When GdTmH2Cl4 in P-6m2 is calculated with r2SCAN+rVV10, the hole effective mass in the ab plane is 2.8 m0 and the m_h* (∥ c) is 2.2 m0.
When CaAgScS3 in Cmcm is calculated with r2SCAN, the effective mass of electrons along the crystallographic a axis is 0.55 m0, the electron effective mass along the b axis is 1.8 m0 and the effective mass of electrons along the crystallographic c axis is 1.9 m0.
When K2SiP2 in Ibam is calculated with r2SCAN with spin–orbit coupling, the VB spin splitting is 0.00 meV, the spin-splitting parameter α of the valence band is 0.00 eV Å, the conduction band spin-splitting energy is 0.00 meV and the coefficient α of the linear-in-k spin splitting in the conduction band is 0.00 eV Å.
We ran r2SCAN+rVV10 on AgAuSe in P21 and found that its N(E_F) is 0.016 per eV per atom.
When Cr2ThGe2 in I4/mmm is calculated with r2SCAN, the highest spin moment in any atom-centred sphere is 3.17 Bohr magnetons.
When Cu2InGe in P21/m is calculated with r2SCAN, the cell volume per atom is 17 Å^3/atom.
We ran r2SCAN on YSr2GeS5 in Cmc21 (remark: metallic, and in good metals electrons carry most of the heat) and found that its bulk/shear modulus ratio is 1.81, its longitudinal speed of sound is 4.64 km/s, its transverse acoustic velocity is 2.62 km/s, its Debye velocity is 2.91 km/s, its T_D is 299 K and its κ_ph,min is 0.65 W/mK.
We ran r2SCAN on Sn7Cu2La6 in C2/m and found that its lanthanum 5d occupation number per atom is 2.2, its centre of gravity of the occupied La 5d states with respect to the Fermi energy is -1.94 eV, its lanthanum 4f occupation number per atom is 0.1, its centre of gravity of the occupied La 4f states with respect to the Fermi energy is -1.49 eV, its copper 3d occupation number per atom is 9.7 and its centre of gravity of the occupied Cu 3d states with respect to the Fermi energy is -3.24 eV.